DFT results

2H-AlCuO2 [P63/mmc] by HSE06 → energy of formation -2.2 eV/atom
hexagonal Pt3BaB2 [P6/mmm] by PBE → energy of formation -0.4 eV/atom
chalcopyrite LiGaTe2 [I-42d], carriers: holes by a thermal average over PBEsol's bands (fitted to HSE06's, with spin-orbit coupling) → holes' conductivity mass on HSE06's bands 0.520 mₑ
rhombohedral RhMg2H7 [R-3m] by r²SCAN → density 2.63 g/cm³, cohesive energy 2.83 eV/atom
orthorhombic AlPO4 [C2221] by r2SCAN+rVV10 → energy of formation -2.9 eV/atom; vs measured: AlPO4 (berlinite, P3121): formation enthalpy -1733.9 kJ/mol, or -2.9951 eV/atom (single crystal, 298 K)
triclinic NbNaBr2Cl6 [P-1] by r²SCAN → electronic permittivity 3.78
RhH [Fm-3m] by r²SCAN → density 10.63 g/cm³, cohesive energy 3.84 eV/atom, states at Fermi level 0.50 per eV per atom
monoclinic NbSmO4 [P2/c] by r²SCAN → energy of formation -3.4 eV/atom
stannite InMn2CuSe4 by r²SCAN → density-of-states mass of the electrons 0.25 mₑ, electron mass in the lightest direction 0.24 mₑ, electron mass in the heaviest direction 0.32 mₑ, electrons' distance to the next band at their edge 1.15 eV, density-of-states mass of the holes 6.51 mₑ, hole mass in the lightest direction 2.59 mₑ
Na5Ir2HF12 [P1] by r²SCAN → energy of formation -2.3 eV/atom
trigonal BeOsRuO [P3m1], wavelength: 633, thickness: 10 by r²SCAN → yellowness b* -7, chroma C* 7, share of sunlight that a flat surface absorbs 38 %, transmittance of daylight through a film 10 nm thick 15 %, width of the hyperbolic range of photon energy 0.02 eV, contrast of the reflectance between polarisations at 633 nm 1 points
triclinic NbTaBaO6 [P-1] by r²SCAN → volume 14 Å³/atom